First-principles data

When Bi4PO4I (C2/m) (+2% biaxial strain in the (010) plane, other dimensions held) is calculated with PBEsol, the electron band mass is 0.15 m0.

We ran PBEsol on Ag3RbO2 (#164) and found that its electron band mass is 1.64 m0.

When Sn2BiKO6 (#123) is calculated with PBEsol, the electron band mass is 0.35 m0.

We ran PBE on Y2GeMoS8 (#119) and found that its electron band mass is 0.53 m0.

We ran PBEsol on Ca2SbTaO6 (#87) and found that its electron band mass is 0.55 m0.

We ran LDA on Au2GeS3 (#43) and found that its electron band mass is 0.38 m0.

When In4ZnCdO8 (#216) (+0.75% uniaxial strain along [001]) is calculated with PBEsol, the electron band mass is 0.15 m0.

When SnSi2O6 (#21) (at 2 GPa) is calculated with PBEsol, the electron band mass is 0.63 m0.

We ran PBE on seifertite (SiO2) (#60) and found that its electron band mass is 0.39 m0. As measured, SiO2 (amorphous) has an electron mass of 0.5 m_e (film, tunnelling effective mass, thermally grown thin oxide, Fowler-Nordheim tunnelling).

We ran PBEsol on GaAlB2As4 (#111) and found that its electron band mass is 0.37 m0.

When NbTaSb2O10 (#6) is calculated with vdW-DF-C09, the electron band mass is 0.44 m0.

When TiSi2O6 (#5) (-2% uniaxial strain along [010]) is calculated with r2SCAN (remark: doubtful), the electron band mass is 7.58 m0.

We ran PBE on Si3GeN4SeO (#1) (+0.75% biaxial strain in the (100) plane) and found that its electron band mass is 0.45 m0.

When GaSc3N4 (#11) is calculated with PBEsol, the electron band mass is 0.31 m0.

We ran optB88-vdW on Bi2Cd2S4IBr (#8) (+2.4% biaxial strain in the (001) plane) and found that its electron band mass is 0.33 m0.

When Al3InP2As2 (#6) (+0.8% biaxial strain in the (001) plane) is calculated with PBE (remark: doubtful), the electron band mass is 0.34 m0.

When HfZrPb2O6 (#160) (+1.6% uniaxial strain along [0001], other dimensions held) is calculated with WC, the electron band mass is 0.36 m0.

We ran rev-vdW-DF2 on MoWO6 (#11) and found that its electron band mass is 0.51 m0.

We ran r2SCAN on Ti2CaBaO6 (#225) (-0.75% biaxial strain in the (111) plane) (remark: doubtful: the result may have an error that comes from the set-up or the analysis) and found that its electron band mass is 0.61 m0.

When ZnCdMgO3 (#44) is calculated with PBE, the electron band mass is 0.18 m0.

When InB2N3 (#156) (-3.6% uniaxial strain along [0001]) is calculated with PW91, the electron band mass is 0.46 m0.

We ran LDA on TaBiPb2O6 (#87) and found that its electron band mass is 0.38 m0.

When Ag2CO3 (C2/c) is calculated with r2SCAN+D3(BJ), the electron band mass is 0.90 m0.

When BrF3 (#36) (+1% biaxial strain in the (001) plane, other dimensions held) is calculated with PBE+D3, the electron band mass is 1.53 m0.

When ScAgO2 (#156) is calculated with PBE, the electron band mass is 0.47 m0.

We ran PBEsol on cubic MnRbF3 and found that its electron band mass is 0.47 m0.

When anatase HfO2 (#141) is calculated with r2SCAN, the electron band mass is 0.61 m0.

We ran PBEsol on GaIn4P5 (#44) (+1.5% uniaxial strain along [001]) and found that its electron band mass is 0.05 m0.

We ran PBEsol on MoCrMg2O8 (#38) (remark: doubtful) and found that its electron band mass is 3.06 m0.

We ran r2SCAN on TiZrO4 (#115) (at 5 GPa) (remark: doubtful) and found that its electron band mass is 1.12 m0.

When Sr3SeTe2 (P-6m2) is calculated with TASK, the electron band mass is 0.51 m0.

We ran PBE on InSc3O6 (Cm) (+3.6% biaxial strain in the (010) plane) and found that its electron band mass is 0.58 m0.